Calculated properties

Within HSE06, an O atom (bonded to 2 Si at 1.64 to 1.65 Å with an angle of 157°; 3.5 Å from the defect's centre; 1.8 Å into the amorphous SiO2 from the interface) at a Ge dangling bond (backed by two Ge and one Si) (charge 0; spin moment 1 μB; 0.5 Å into the Si0.25Ge0.75 from the interface) in a stack of SiO2 on fully relaxed (001) Si0.25Ge0.75 (remark: one small model of the interface; the alloy is an ordered stand-in) is found to have an intrinsic-atomic-orbital (IAO) charge of O (ground state) of -0.91 e.
Within binary-encounter-Bethe (BEB) theory on G0W0 levels//ωB97X-D3(BJ), gaseous SbMe2 (name: dimethylantimony) (remark: not checked against measurements) is found to have an electron energy at the peak of the ionization cross section of 60 eV.
Within r²SCAN, O at an interstitial site in amorphous Ga-Zn oxide (Ga:Zn = 5:1 at. ratio) (charge 0, as a peroxide ion, with O bonded to Ga at 1.92 Å, Ga at 2.02 Å, and O bonded to Zn at 1.99 Å, Ga at 2.05 Å) (remark: a learned potential made the glass) is found to have a O-O bond length of 1.469 Å, a highest harmonic wavenumber of the defect's atoms, with the host held of 912 cm-1 and a mean Bader charge of that O of -0.72 e.
A vacancy–N defect pair (V_Si–N_C) in zinc-blende SiC (3C polytype, charge -1, C3v symmetry, atom: the defect's N, with 3 Si as neighbours) was studied in r²SCAN, where its on-site force constant (stiffest axis, with all other atoms held) equals 28.7 eV/Å², its on-site force constant (middle axis, with all other atoms held) equals 28.6 eV/Å² and its on-site force constant (softest axis, with all other atoms held) equals 11.4 eV/Å².